DFT results

tetragonal SnPbTe₂ (No. 123) by PBE0 (remark: doubtful: it includes the strain energy of another functional's geometry) => energy relative to the Pmm2 ordering 2.954 meV atom⁻¹
triclinic Ga₃AgAsPSe₂ (No. 1) by OFR2 (remark: doubtful: it includes the strain energy of another functional's geometry) => energy relative to the Pmm2 ordering -0.954 meV atom⁻¹
triclinic Au₆TiY (No. 1), P1 configuration, 67% heteroatomic pairs by WC (remark: doubtful: it includes the strain energy of another functional's geometry) => energy relative to the Pmm2 ordering 6.707 meV atom⁻¹
monoclinic GaAlS₂Te (No. 9) by DFT-HSE06 => energy relative to the Pmm2 ordering -0.216 meV atom⁻¹
monoclinic In₄P₂BiSb (No. 6), Pm configuration, 50% heteroatomic pairs by DFT-PBEsol => energy relative to the Pmm2 ordering 0.567 meV atom⁻¹
orthorhombic ordered In₀.₂₅Al₀.₇₅As (No. 42) by DFT-HSE06 => energy relative to the Pmm2 ordering -3.909 meV atom⁻¹
orthorhombic SiSSe (No. 17) by RPA@r2SCAN => energy relative to the Pmm2 ordering -12.29 meV atom⁻¹
orthorhombic SnCdMg₂Se₄ (No. 47) by DFT-HSE06 (remark: doubtful: it includes the strain energy of another functional's geometry) => energy relative to the Pmm2 ordering 11.77 meV atom⁻¹
MgZnHg2SeTe3 (Pm) by DFT-PBEsol => energy relative to the Pmm2 ordering -4.852 meV atom⁻¹
GaInPAs (Ima2) by PBEsol0 (remark: doubtful: it includes the strain energy of another functional's geometry) => energy relative to the Pmm2 ordering 7.319 meV atom⁻¹
orthorhombic Zn₆SSe₂Te₃ (No. 39) by DFT-HSE06 => energy relative to the Pmm2 ordering -0.938 meV atom⁻¹
monoclinic Ni₂RuCo (No. 6) by BEEF-vdW (remark: doubtful: it includes the strain energy of another functional's geometry) => energy relative to the Pmm2 ordering 5.218 meV atom⁻¹